Computed values

* Al$_6$Ba$_5$O$_{14}$ in No. 36: HSE06 enthalpy of formation -3.03 eV/atom
* Al$_2$GeMn$_3$ in No. 123: r2SCAN calculated density 5.70 g/cc, E$_{hull}$ (compound itself excluded from the hull) 62 meV/atom, cohesive energy of the solid 3.66 eV/atom, electronic density of states at the Fermi level N(E$_F$) 0.44 per eV per atom
* AsCsEuTe$_3$ in No. 14: HSE06 computed bandgap 1.36 eV
* N$_8$TcTi$_{15}$ in No. 44: r2SCAN net magnetic moment μ 0.00 Bohr magnetons per atom
* Al$_{16}$O$_{48}$Sb$_{15}$Sc in No. 146: HSE06 computed bandgap 3.66 eV
* Hg$_4$Se$_6$Si in No. 9: r2SCAN+rVV10 net magnetic moment μ 0.00 Bohr magnetons per atom
* CdN$_3$Ti$_4$ in No. 194, neutral vacancy on the N sublattice (VN): r2SCAN change in net spin moment caused by a single vacancy 0.00 Bohr magnetons
* CaGe$_3$S$_4$ in No. 6: r2SCAN+rVV10 atomic volume 20.6 A^3/atom
* Zr6Rh7Ga16 in Fm-3m: PBEsol enthalpy of formation -0.70 eV/atom
* AsNbNi in No. 62, (101) surface, NM calculation: r2SCAN surface energy 1.70 J/m^2
* CuCd2GaSe4 in Pmn21: DD-r2SCANH with spin-orbit coupling computed bandgap 1.35 eV
* Ti2GeSi in P21/m, interstitial C: r2SCAN binding energy of an extra carbon atom to the host lattice -1.53 eV, partial atomic volume of a single added C atom 6.5 Å3, ΔM$_{tot}$ of the cell on adding one C atom 0.00 Bohr magnetons